Calculated properties

Formula & Symmetry & System & Functional & Result \\
\hline
chalcopyrite AgAlSe$_2$ & I$\bar{4}$2d & under uniaxial strain of -2% in the [100] direction & PET-OMAD-S (machine-learned potential) & strain energy E$_s$ 0.925 meV atom⁻¹; tension-positive uniaxial stress -0.614 GPa \\
ordered In$_{0.5}$Al$_{0.5}$P$_{0.5}$As$_{0.5}$ & Pmm2 & (010) plane strained biaxially by -3.6% & DFT-LDA & strain energy E$_s$ 27.73 meV atom⁻¹; mean in-plane normal stress in the tension-positive convention -5.200 GPa \\
Al3AsSb2 & P3m1 & -1.6% biaxial strain in the (0001) plane & DFT-LDA & strain energy E$_s$ 5.671 meV atom⁻¹; mean in-plane normal stress in the tension-positive convention -2.197 GPa \\
2H-WS2 & P63/mmc & +1% biaxial strain in the (0001) plane & PET-OMAD-S+D3(BJ) (machine-learned potential) & strain energy E$_s$ 3.288 meV atom⁻¹; mean in-plane normal stress in the tension-positive convention 3.132 GPa \\
Ti2Rh4SiGe & Cmmm & -0.75% biaxial strain in the (001) plane & PET-OMat-S (machine-learned potential) & strain energy E$_s$ 2.097 meV atom⁻¹; mean in-plane normal stress in the tension-positive convention -3.200 GPa \\
ordered In$_{0.2}$Al$_{0.8}$Sb$_{0.2}$As$_{0.8}$ & R3m & ε$_{biax}$ = +1% in the (11$\bar{2}$0) plane, all other strains zero & DFT (PBEsol) & strain energy E$_s$ 2.364 meV atom⁻¹; mean in-plane normal stress in the tension-positive convention 1.480 GPa \\
F3 Na3 O3 W1 & R3 & under uniaxial strain of +1.2% in the [0001] direction & PET-MAD-S 1.6 (machine-learned potential) & strain energy E$_s$ 0.350 meV atom⁻¹; tension-positive uniaxial stress 0.692 GPa \\
C2 Cu1 Na1 & P4/mmm & under uniaxial strain of -0.5% in the [100] direction & rev-vdW-DF2 & strain energy E$_s$ 0.091 meV atom⁻¹; tension-positive uniaxial stress -0.210 GPa \\
Al1 Cs1 H6 Na1 Rb1 & F$\bar{4}$3m & (001) plane strained biaxially by -1% & DFT-LDA & strain energy E$_s$ 0.555 meV atom⁻¹; mean in-plane normal stress in the tension-positive convention -0.654 GPa \\
Na1 Rb1 S2 Zn1 & C2/c & [010], [100] shear strain component = +3.6% & r2SCAN meta-GGA & strain energy E$_s$ 1.549 meV atom⁻¹; shear component of the stress tensor 0.541 GPa \\
Pb4 S4 Se1 Sn1 & R$\bar{3}$m & ε$_{biax}$ = +2% in the (0001) plane, all other strains zero & r2SCAN meta-GGA & strain energy E$_s$ 8.087 meV atom⁻¹; mean in-plane normal stress in the tension-positive convention 2.323 GPa \\
Be1 O1 & P4$_2$/mnm & (110) plane strained biaxially by +4.5% & MACE-MPA-0 (machine-learned potential) & strain energy E$_s$ 37.00 meV atom⁻¹; mean in-plane normal stress in the tension-positive convention 17.17 GPa \\
Ba2 Bi1 Nb1 O6 & C2/m & under uniaxial strain of -0.8% in the [001] direction & DFT (PBEsol) & strain energy E$_s$ 0.504 meV atom⁻¹; tension-positive uniaxial stress -1.310 GPa \\
Ba1 Lu4 O8 Pb1 & Amm2 & (001) plane strained biaxially by +1.5% & DFT (PBEsol) & strain energy E$_s$ 4.324 meV atom⁻¹; mean in-plane normal stress in the tension-positive convention 3.135 GPa \\
inverse spinel Fe$_3$O$_4$ & - & under uniaxial strain of +1.5% in the [001] direction & SevenNet-0 (machine-learned potential) & strain energy E$_s$ 0.638 meV atom⁻¹; tension-positive uniaxial stress 1.265 GPa \\
Cd2 Se3 Zn1 & P3m1 & under uniaxial strain of -2% in the [0001] direction & PBEsol+U & strain energy E$_s$ 2.363 meV atom⁻¹; tension-positive uniaxial stress -1.413 GPa \\
2H-CuAlO$_2$ & P6$_3$/mmc & under uniaxial strain of -4.5% in the [1$\bar{1}$00] direction & DFT-LDA & strain energy E$_s$ 19.25 meV atom⁻¹; tension-positive uniaxial stress -14.07 GPa \\
S3 Zr1 & P2$_1$/m & +2% [100] uniaxial strain, lateral dimensions fixed & r2SCAN+D3(BJ) & strain energy E$_s$ 2.678 meV atom⁻¹; tension-positive uniaxial stress 1.976 GPa \\
wolframite-type ScNbO$_4$ & - & (001) plane strained biaxially by +1% & DFT (PBEsol) & strain energy E$_s$ 2.051 meV atom⁻¹; mean in-plane normal stress in the tension-positive convention 2.811 GPa \\
Cu2CdSnSe3Te & Cm & -1.5% biaxial strain in the (010) plane, other dimensions held & PET-OMAD-S+D3(BJ) (machine-learned potential) & strain energy E$_s$ 5.059 meV atom⁻¹; mean in-plane normal stress in the tension-positive convention -2.287 GPa \\
Au1 Ga1 Se2 & P4$_2$/m & (110) plane strained biaxially by +2% & DFT (PBEsol) & strain energy E$_s$ 2.352 meV atom⁻¹; mean in-plane normal stress in the tension-positive convention 0.634 GPa \\
La1 Lu1 O6 Y2 & Pm & +1% [100] uniaxial strain, lateral dimensions fixed & DFT (PBEsol) & strain energy E$_s$ 0.719 meV atom⁻¹; tension-positive uniaxial stress 1.664 GPa \\
Be1 Cd4 Te5 & R3m & under uniaxial strain of +1% in the [0001] direction & DFT (PBEsol) & strain energy E$_s$ 0.608 meV atom⁻¹; tension-positive uniaxial stress 0.618 GPa \\
Hg4 S3 Se3 Zn2 & P3m1 & ε$_{biax}$ = -2.25% in the (0001) plane, all other strains zero & DFT-LDA & strain energy E$_s$ 11.31 meV atom⁻¹; mean in-plane normal stress in the tension-positive convention -3.453 GPa \\